{"compound": "interstitial C near the interface of SiO2 on the polar faces of 4H-SiC", "system": "2.1 Å into the amorphous SiO2 from interface 1, the Si face, (0001), of 4H-SiC against SiO2, bonded to 1 O at charge +2, bonded to 1 H + 1 O + 1 Si at charge -1", "method": "TASK", "remark": "one site in one model; shallow levels aren't counted; its rebonding leaves an atom further out short of a bond; the defect moves or rebonds away from this site; its depth differs with its charge", "q(EF = EC), 4H-SiC [e]": 0.00}